DFT results

| Formula | Case | Functional | Remark | Result |
|---|---|---|---|---|
| amorphous HfO2 surface with OH at an areal density of 6.7 nm⁻² | surface Hf atom (bonded to 7 O; 3.3 Å below the surface's top heavy atom; one of 2 alike) | HSE06 ΔSCF on r²SCAN+rVV10 geometries | its lab check passed, but had no case like this; one small patch, and a learned potential made the glass; less sure for a transition metal in a compound | Hf 4f7/2 binding energy shift relative to the substrate peak 0.22 eV |
| α-cristobalite SiO2(101) with 4.9 single silanols per nm² | Hf atom (in C12H15Hf; bonded to H and 10 C, and to O of the surface) of the adsorbed product of the step O-Hf(MeCp)2(OMe)* → O-HfH(MeCp)2* + H2C=O (earlier: Hf(MeCp)2Me(OMe) binds at O-H and loses Me as CH4), coverage 0.61 per nm² | r²SCAN ΔSCF on r²SCAN+rVV10 geometries | not checked against measurements; the product may have lower forms; less sure for a transition metal in a compound | core-level Hf 4f7/2 binding-energy shift (relative to Hf bonded to O and 11 C in gaseous Hf(MeCp)2Me(OMe)) 0.69 eV; initial-state part of the Hf 4f7/2 shift (relative to Hf bonded to O and 11 C in gaseous Hf(MeCp)2Me(OMe)) 1.26 eV; final-state (screening) part of the Hf 4f7/2 shift (relative to Hf bonded to O and 11 C in gaseous Hf(MeCp)2Me(OMe)) -0.57 eV |